First-principles data

Calculations on HfTi2Fe3Rh3Ga3 [Imm2, #44] with HSE06 (remark: doubtful) yield a calculated band gap of 0.86 eV.
Calculations on C6H2Cl2O4 [P21/c] with LDA yield a calculated band gap of 0.92 eV.
Calculations on KCd2Mg2As3 [R-3m, #166] with r2SCAN yield a calculated band gap of 0.25 eV.
With GAM, we obtain for Pd5Cu3 [P4/mmm] a calculated band gap of 0.00 eV.
Calculations on C18H4F4N4S4 [P-1, #2] with revM06 yield a calculated band gap of 3.44 eV.
Calculations on CCl3F3Si [C2/m, #12] (at 3 GPa) with HSE12 yield a calculated band gap of 8.19 eV.
With r²SCAN+D3(BJ), we obtain for CTe2 [Pbcn] (+1.2% biaxial strain in the (001) plane) a calculated band gap of 1.11 eV.
With HSE06, we obtain for half-Heusler TiPtGe [F-43m] (+2.4% shear strain between [001] and [110]) a calculated band gap of 1.56 eV.
Calculations on Ga5NAs3Sb [R3m, #160] with v2-sregTM yield a calculated band gap of 0.00 eV.
Calculations on NbCo3Ti2 [P4/mmm, #123] with MS2 yield a calculated band gap of 0.00 eV.
With r2SCAN, we obtain for ZrNbGa [I4/mmm, #139] (+3% uniaxial strain along [110]) a calculated band gap of 0.00 eV.
Calculations on MnInAl2 [I4/mmm, #139] with HSE06 yield a calculated band gap of 0.00 eV.